DFT results

* Ca6ZnGa (I4/mmm): r²SCAN formation energy -0.2 eV/atom
* Mg2Pb3GeSn2Se8 (C2/m, No. 12): r²SCAN mean distance from Pb to its 6 nearest neighbours 3.001 Å, mean distance from Ge to its 6 nearest neighbours 2.863 Å
* MgPtO3(11-20) surface (R3c, No. 161), 7.7 Å film: r²SCAN surface energy 2.1 J/m2
* Ti2Co3Cu3 (Fmmm, No. 69): HSE06 density of states within about 0.4 eV of the Fermi level 0.264 states/eV per atom
* Ba2PtZn3Ga4 (P-4m2): HSE06 density of states within about 0.4 eV of the Fermi level 0.377 states/eV per atom
* BaSb (P-62m, No. 189), K_{Ba} defect (site 2 of 2), 1 in 18: r²SCAN substitution energy 1.9 eV
* Tl2PdBr4 (P4/mmm), neutral Tl vacancy, 28-atom cell, from the pure elements: LDA (remark: doubtful: it includes the strain energy of another functional's geometry) formation energy 2.0 eV
* CdSnSiO5 (C2/c, No. 15), Ga_{Si} defect, 1 in 4: r²SCAN lattice constant a 6.783 Å, lattice constant b 8.799 Å, lattice constant c 7.361 Å, mean distance from the doped site to its 4 nearest neighbours 1.833 Å, change in volume per atom 1.828 %
* LaTiSb2 (P4/nmm, No. 129): PET-MAD-S 1.6 (machine-learned potential) (remark: without LO-TO splitting) highest zone-center phonon frequency 216 cm-1
* TiV5(110) surface (C2/m, No. 12), 7.3 Å film: HSE06 density of states within about 0.2 eV of the Fermi level 0.695 states/eV per atom
* MgIn2Se4 (I-42m), S substituting for Se, 3.12% S: HSE06 lattice constant a 5.814 Å, lattice constant c 11.93 Å, mean distance from the doped site to its 3 nearest neighbours 2.484 Å, change in volume per atom -0.335 %
* Cd2Zn2S3Te (R3m), (11-20) surface, 10.1 Å film: r²SCAN electron affinity 3.8 eV
* CrAl3, (0001) film, about 9 Å thick, with Ga for the outermost Al: r²SCAN net magnetic moment 0.8 μB/atom
* Ca3RhIn3Ge2(10-10) surface (P-62m, No. 189), 12.7 Å film: WC work function 2.7 eV
* Fe (iron) (Fm-3m, No. 225): LDA density of states within about 0.2 eV of the Fermi level 1.677 states/eV per atom, mean Fermi velocity 3.673 10⁵ m/s
* CoNiInSb (Pmma, No. 51): r²SCAN lattice constant a 4.945 Å, lattice constant b 4.031 Å, lattice constant c 6.906 Å, density 8.546 g/cm³, mean distance to the nearest neighbour 2.542 Å, mean distance from In to its 6 nearest neighbours 2.624 Å
* Ag7Al (C2/m), neutral Al-on-Ag antisite (next to 12 Ag), 32-atom cell, Ag-rich: PET-MAD-S 1.6 (machine-learned potential) formation energy 0.0 eV
* Pd4Cu (Fmmm, No. 69): r²SCAN bulk modulus 181 GPa
* YZrGe (I4/mmm, No. 139): GAM density of states within about 0.4 eV of the Fermi level 1.055 states/eV per atom
* Y2Ir3Zn (R-3m, No. 166), O_{i}× defect, 24-atom cell, from the pure elements: MACE-MPA-0 (machine-learned potential) formation energy -1.6 eV
* Cu2InAlS2Se2 (C2), (100) surface, 5.5 Å film: PBEsol ionization energy 5.0 eV
* NbW5Mo2 (C2/m), neutral W vacancy (next to 2 Mo, 1 Nb and 5 W), 24-atom cell, from the pure elements: HSE06 (remark: doubtful: it includes the strain energy of another functional's geometry) formation energy 4.7 eV
* Mn3Ga2Al2(100) surface (C2/m, No. 12), 4.0 Å film: N12 (remark: doubtful: it includes the strain energy of another functional's geometry) surface energy 1.9 J/m2
* cubic cesium potassium antimonide: MACE-MPA-0 (machine-learned potential) volume 40 Å³/atom